Calculated properties

Within HSE06, the (100) surface of BiNiLa (F$\bar{4}$3m) (outermost layer half a plane of Ni, subsurface LaBi, from the bulk band edges) is found to have a VBM depth below vacuum of 3.67 eV. Within r²SCAN+rVV10 with HSE06 band edges, Sc$_{Mg}$ in AlMg$_2$AgSe$_4$ (I$\bar{4}$2m) (remark: further charges may be stable) is found to have a N$_{unpaired}$ (q = +1) of 0.00 and a N$_{unpaired}$ (q = 0) of 1. Within r2SCAN, the (111) surface of CsCl-type InY (outermost layer half a plane of In, subsurface Y) is found to have a surface energy σ of 1.05 J/m^2. Within DD-RSH-CAM, N_O in monoclinic AgSnO(AsO4) (C2/c, monoclinic) (site 8f at 0.1 0.21 0.62) is found to have a (0/+) charge transition level above the VBM of 0.20 eV, a (0/+) charge transition level below the CBM of 3.77 eV, a (-/0) charge transition level above the VBM of 2.27 eV and a (-/0) charge transition level below the CBM of 1.70 eV. The (201) surface of InNi$_2$Sc$_2$ (P4/mbm) (outermost layer Ni, subsurface Sc) was studied in r2SCAN, where its surface energy σ equals 1.37 J/m^2. Within r²SCAN with HSE06 band edges, F on O's site in scheelite-type BaMoO4 (I41/a) (in the growth that favours it most) is found to have a defect formation energy ΔH$_D$,q (q = +1, E$_F$ = E$_V$) of -2.41 eV, a defect formation energy ΔH$_D$,q (q = 0, E$_F$ = E$_V$) of 1.58 eV and a defect formation energy ΔH$_D$,q (q = -1, E$_F$ = E$_V$) of 6.69 eV. The (001) surface of EuSi$_2$ (I4$_1$/amd) (outermost layer half a plane of Eu, subsurface Si) was studied in r2SCAN, where its surface energy σ equals 1.18 J/m^2. The (0001) surface of Al$_3$Ba$_4$Ge$_5$ (P$\bar{6}$m2) (outermost layer AlGe, subsurface Ba, AlGe and Ba and, on the other side, outermost layer Ba, subsurface 2 Ge) was studied in r2SCAN, where its mean surface energy γ equals 0.78 J/m^2 and its half the trace of the mean surface stress tensor (tensile positive) equals 1.2 N/m.